Calculated properties

Q: What does RPBE//r2SCAN+rVV10 give for the etch step (*O)3SiF + HF(g) → (*O)2SiF2 + *OH (HF breaking the Si-O back bond; biaxially strained by +4%) on α-cristobalite SiO2(101) at a single-silanol coverage of 4.9 groups/nm² (1.76 nm² cell) (remark: r2SCAN+rVV10 missed its lab check on barriers; a higher saddle may lie on the way)?
A: The E_act (adsorbed reactants → TS) is 1.59 eV, the energy of the transition state with respect to the infinitely separated reactants is 1.17 eV and the reverse barrier is 0.94 eV.

Q: What does ωB97M-V//r2SCAN+rVV10 give for the reaction SiH2CH3* + H* → SiH2* + CH4(g) (elimination from an adsorbed fragment; the group's CH3 leaves with the other site's H) at the two atoms of one dimer (Ge-SiH2CH3 and Ge-H) on H-terminated Ge(001)-(2×1) except at the reaction site (2.56 nm² cell) (remark: not checked against measurements)?
A: The activation energy from the start of the reaction path is 2.78 eV.

Task: estimate the r2SCAN+rVV10 result for the reaction Br* + H* → HBr(g) (recombinative desorption) at the two atoms of the upper terrace's last dimer (Si-Br and Si-H) on (001)-oriented silicon with an otherwise bare 2×1 surface and rebonded SB step edges (4.73 nm² cell) (remark: this method missed its lab check on barriers; a lower path may exist; no saddle was found; other bonds change too; the steps were kept buckled, though a level form with spins is lower in some methods).
Answer: activation barrier 2.87 eV

Q: What does HSE06-D3(BJ)//r2SCAN+rVV10 give for the ligand transfer F* + GaCl3 → Cl* + GaFCl2, which hands Cl to a top Li atom (originally bonded to 5 F) on (100) surface of LiF (1.18 nm² cell) (remark: r2SCAN+rVV10 missed its lab check on barriers; no saddle was found; the product has a lower form)?
A: The E(TS) − E(adsorbed state) is 3.75 eV.

Task: estimate the HSE06-D3(BJ)//r2SCAN+rVV10 result for the reaction O-Sn(tBu)(NMe2)2* + H2O → O-Sn(tBu)(NMe2)(OH)* + HNMe2 (co-reactant's ligand exchange; following O-H* + Sn(tBu)(NMe2)3 → O-Sn(tBu)(NMe2)2* + HNMe2; the grafted Sn is bonded to one O and one OH of the surface) on β-phase Ga2O3(010) surface after hydroxylation, with areal densities of 5.8 nm⁻² for terminal OH and 5.8 nm⁻² for bridging OH (1.37 nm² cell) (remark: r2SCAN+rVV10 missed its lab check on barriers; a higher saddle may lie on the way; a lower path may exist; the barrier may be largely the molecule's release from another site).
Answer: barrier height referenced to the adsorbed state 1.03 eV, E_TS − E(separated reactants) 0.30 eV and energy barrier of the reverse surface reaction, from adsorbed products 0.39 eV

Q: What does r2SCAN+rVV10 give for the etch step (*Ge)2(*SiH)Ge• + FNO(g) → (*Ge)2(*SiH)GeF + NO(g) (the dangling bond taking F from FNO) on Si0.5Ge0.5(100)-(2×1), with one H on each dimer atom (1.22 nm² cell) (remark: this method missed its lab check on barriers; no saddle was found; one random arrangement of the alloy; semilocal DFT tends to lower or remove radicals' barriers; the barrier from the intact adsorbed state is unknown)?
A: The activation energy relative to the start of the reaction path is 0.00 eV.

Task: estimate the RPBE//r2SCAN+rVV10 result for the etch step (*N)2(*NH)Hf(NH2) + HCl(g) → (*N)2(*NH)HfCl + NH3(g) (HCl replacing NH2; Hf in place of the reacting Si atom; the site also has a dative bond to *NH) on (0001) face of beta-Si3N4 carrying 6.0 NH2 and 6.0 NH groups per square nanometer (1.50 nm² cell) (remark: r2SCAN+rVV10 missed its lab check on barriers; a barrierless path may exist; a higher saddle may lie on the way; the saddle covers only a later part of the step; the saddle may be that of another motion).
Answer: activation energy relative to the start of the reaction path 0.20 eV, energy of the transition state with respect to the infinitely separated reactants -1.06 eV and largest forward energy span between any two states of the reaction profile, including desorption 0.20 eV

Q: What does r2SCAN+rVV10 give for the reaction AlCl3(g) + H* → AlCl2* + HCl(g) (exchange with a surface group; the molecule's Cl atom bonds to the surface group's H atom, and the rest of the molecule stays on the surface) at a surface N adatom on GaN(0001) 2×2 (N adatoms, H-covered) (1.05 nm² cell) (remark: not checked against measurements; a lower path may exist; no saddle was found)?
A: The barrier height referenced to the adsorbed state is 3.80 eV.

Task: estimate the HSE06-D3(BJ)//r2SCAN+rVV10 result for the reaction O-H* + SiH(NMe2)3 → O-SiH(NMe2)2* + HNMe2 (first ligand exchange) on hydroxylated monoclinic HfO2(-111), with 2.3 terminal OH and 2.3 bridging OH per nm² (1.31 nm² cell) (remark: r2SCAN+rVV10 missed its lab check on barriers; a higher saddle may lie on the way).
Answer: E_act (adsorbed reactants → TS) 0.46 eV and barrier height measured from the separated reactants -0.94 eV

Task: estimate the rev-vdW-DF2//r2SCAN+rVV10 result for the reaction O-SiMe3* + [AlMe2(OiPr)]2 → O-Al2Me3(OiPr)2* + SiMe4 (inhibitor's displacement; following O-H* + SiMe3(NMe2) → O-SiMe3* + HNMe2; the grafted Si is bonded to one O of the surface) on hydroxylated α-Al2O3(0001), with 15.3 bridging OH per nm² (1.37 nm² cell) (remark: not checked against measurements).
Answer: barrier height referenced to the adsorbed state 3.72 eV, E_TS − E(separated reactants) 2.83 eV, energy barrier of the reverse surface reaction, from adsorbed products 4.12 eV and maximum uphill energy along the full pathway through desorption, from any state to any later one 3.72 eV

Q: What does HSE06-D3(BJ)//r2SCAN+rVV10 with a ωB97M-V cluster correction give for the reaction Si-H* + AlMe3 → Si-AlMe2* + CH4 (ligand exchange on a hydrogen-ended surface) on 4H-SiC(0001) with one H adatom on each top-layer Si (0.98 nm² cell) (remark: not checked against measurements; on the hexagonally stacked one of this polytype's two terraces)?
A: The E_act (adsorbed reactants → TS) is 1.92 eV, the barrier height measured from the separated reactants is 1.42 eV, the reverse energy barrier from the product state before desorption is 1.88 eV and the maximum rise in energy from any state to a later one on the full reaction and desorption profile is 1.92 eV.